Simulation summary

DD-RSH-CAM predicts that interstitial Na in monoclinic ZrO2 (P21/c) (remark: a lower state may be missing; this method missed its lab check) has a (1+/0) thermodynamic transition level above the valence band edge of 5.71 eV and a (1+/0) thermodynamic transition level below the conduction band edge of 0.58 eV.
DD-r2SCAN gives a Mg<sub>Si</sub> center in diamond cubic silicon (in its lowest form at each charge) a (1−/2−) thermodynamic transition level above the valence band edge of 0.77 eV, a pressure coefficient of ε(-1/-2) − E<sub>V</sub> of -3 meV/GPa and a pressure derivative of the (-1/-2) level depth below the conduction-band minimum of -14 meV/GPa.
DD-r2SCAN gives an Ag<sub>Ti</sub> center in rutile (titania) (net spin 1 μB at charge -2 and 0 μB at charge -3) (remark: depends on the cell's size) a (2−/3−) thermodynamic transition level above the valence band edge of 1.87 eV and a (2−/3−) thermodynamic transition level below the conduction band edge of 1.60 eV.
DD-RSH-CAM predicts that a P<sub>O</sub> center in beta-gallia (on the 4i site with 3 Ga neighbours at a mean 1.87 Å) (remark: an unsure finite-size correction; the host's gap may be too wide; this method missed its lab check) has a (5+/1+) thermodynamic transition level above the valence band edge of 3.13 eV and a (5+/1+) thermodynamic transition level below the conduction band edge of 2.62 eV.